DFT results

SiH3(NMe2) adsorbed on bare Ti(0001) (coverage 0.84 per nm², reacted: split into SiC2H6N (on Ti) and 3 × H (on Ti), 3 Si-H bonds opened) was studied in vdW-DF2, where its shortest Si(adsorbate)-Ti(surface) bond length equals 2.56 Å. SiH3(NMe2) adsorbed on bare C54-TiSi2(001) (coverage 0.64 per nm², intact) was studied in r²SCAN+rVV10 (remark: the thin slab distorts; the surface is metastable, as it has a lower form), where its shortest Si(adsorbate)-Ti(surface) bond length equals 2.68 Å, its shortest N(adsorbate)-Ti(surface) bond length equals 2.21 Å, its shortest H(adsorbate)-Ti(surface) bond length equals 1.82 Å, its maximum change in Si–N bond length upon adsorption equals 0.263 Å, its maximum change in Si–H bond length upon adsorption equals 0.259 Å and its maximum change in C–N bond length upon adsorption equals 0.032 Å. SiCl adsorbed on Si/Ti-terminated Ti5Si3(0001) was studied in rev-vdW-DF2 (remark: the program warned about an electronic state), where its shortest adsorbate-to-substrate Si–Ti bond distance equals 2.39 Å, its nearest-neighbour distance from adsorbate Si to surface Si equals 2.82 Å, its shortest adsorbate-to-substrate Cl–Ti bond distance equals 2.57 Å and its Si–Cl bond length in the adsorbate equals 2.17 Å. SiCl2 adsorbed on bare TiN(100) (coverage 0.86 per nm², intact) was studied in vdW-DF2, where its shortest Si(adsorbate)-Ti(surface) bond length equals 2.56 Å. SiH₃Br* on Si-terminated TiSi(210) (cell axes b < c < a) was studied in rev-vdW-DF2, where its shortest adsorbate-to-substrate Si–Ti bond distance equals 2.54 Å, its nearest-neighbour distance from adsorbate Si to surface Si equals 2.67 Å, its shortest adsorbate-to-substrate H–Ti bond distance equals 1.83 Å, its shortest adsorbate-to-substrate Br–Ti bond distance equals 2.75 Å, its d_max(Si-H) within the adsorbate equals 1.64 Å and its Si–Br bond length in the adsorbate equals 2.51 Å.